Computed values

r2SCAN+rVV10//rev-vdW-DF2 predicts that the elementary step RuO(OH)* + * → RuO2* + H* on Ru(0001) (remark: the same calculation in rev-vdW-DF2 missed its lab check) has a reaction barrier measured from the adsorbed reactant of 1.11 eV.

rev-vdW-DF2 predicts that scission of surface-bound COOH into surface-bound CO and OH on Rh(111) (remark: this method missed its lab check) has a reaction barrier measured from the adsorbed reactant of 0.52 eV.

optB88-vdW//rev-vdW-DF2 predicts that CN* → C* + N* on Mo(110) (remark: the same calculation in rev-vdW-DF2 missed its lab check) has a reaction barrier measured from the adsorbed reactant of 1.43 eV.

rev-vdW-DF2 gives loss of the CH3NC(CH3)NCH2 ligand from Ir(CH3NC(CH3)NCH2)* to the Ir(111) surface, leaving Ir* (remark: this method missed its lab check) a reaction barrier measured from the adsorbed reactant of 0.87 eV.

rev-vdW-DF2 predicts that the reaction Mo((CH3)3CNH)((CH3)3CN)(NH2)* → Mo((CH3)3CN)(NH2)* + (CH3)3CNH* on Mo/N-terminated β-Mo2N(001) (remark: this method missed its lab check; the program warned about an electronic state) has a reaction barrier measured from the adsorbed reactant of 0.64 eV.

RPBE//rev-vdW-DF2 gives the loss of one H atom from adsorbed CH3NH to the N/Ti-terminated TiN(100) surface, leaving CH3N* and H* a reaction barrier measured from the adsorbed reactant of 1.43 eV.

RPBE//rev-vdW-DF2 predicts that the reaction Hf(N(CH3)2)2* → Hf(CH3NCH2)(N(CH3)2)* + H* on Si-terminated HfSi(210) (axes b < c < a) (remark: the barrier may be too low, as DFT didn't follow the whole path) has a reaction barrier measured from the adsorbed reactant of 0.75 eV.

rev-vdW-DF2 predicts that CHCHCHC* dissociation into CHCHC* + CH* on the silicon-terminated (210) surface of TiSi (b < c < a setting) (remark: this method missed its lab check) has a reaction barrier measured from the adsorbed reactant of 1.67 eV.